Calculated properties

Formula & Space group & Case & Theory & Remark & Result \\
\hline
quartz (SiO$_{2}$) & P3$_{2}$21 & hafnium-vacancy pair (Hf$_{\mathrm{Si}}$–V$_{\mathrm{Si}}$), charge state 0 & r²SCAN & - & Bader charge on a single O atom at 1.1 Å from the defect centre -0.14 e; Bader charge on a single O atom at 1.6 Å from the defect centre -0.77 e; Bader charge on a single O atom at 1.8 Å from the defect centre -0.73 e; Bader charge on a single O atom at 1.9 Å from the defect centre -1.48 e; Bader charge on a single O atom at 2.9 Å from the defect centre -1.49 e; ⟨q$_{Bader}$⟩ over 2 O atoms at 3.1 Å from the defect centre -1.42 e \\
amorphous HfO2 with 6.7 F per nm² & - & surface O atom (bonded to H and 3 Hf; 3.4 Å below the adsorbate-free surface's top heavy atom) beside reacted acetic acid (split into C2H3O2 (on Hf) and H (on O)), coverage 0.84 per nm² & r²SCAN on r²SCAN+rVV10 geometries & one small patch, and a learned potential made the glass; the surface is metastable, as it has a lower form; other products may be lower & Bader charge on O in the ground state -1.30 e; net Bader charge of the core-ionized oxygen atom, core-hole charge included -0.91 e \\